Calculated properties

Compound  Space group  Functional  450 nm reflectance [%]  550 nm reflectance [%]  633 nm reflectance [%]  650 nm reflectance [%]
Ti₅Ga₂P₂  No. 64  r²SCAN  48  50  52  52